Simulation summary

compound; symmetry; measured; method; bulk modulus [GPa]
SrSO4; I4_1/amd, tetragonal; SrSO4 (celestite, Pnma): bulk modulus = 82.5 GPa (isotropic polycrystalline average); r2SCAN; 72
Cu2HfS3; P2_1/m, monoclinic; -; PET-OMat-S (machine-learned potential); 61
SrCa2Zn3; P4/mmm, tetragonal; -; PBEsol; 34
Cu2InAlS2Se2; P1, triclinic; -; PBEsol; 75
BaHfN2; I-42d, tetragonal; -; PBEsol; 90
Cd5S2Te3; I-4m2; -; Stillinger-Weber (force field); 48
Zr3Nb3N4; R32; -; PBEsol; 251
NaZnP; P-6m2, hexagonal; -; MACE-MPA-0+D3(BJ) (machine-learned potential); 54
HfNb3Se6; R-3, rhombohedral; -; MACE-MPA-0 (machine-learned potential); 45
Rb2Mg2AsSb; P4mm, tetragonal; -; PET-OMat-S (machine-learned potential); 21
NiPtCu8; P4/m, tetragonal; -; PET-OMat-S (machine-learned potential); 158
ScHfAuZn; P4mm; -; PET-OMAD-S (machine-learned potential); 109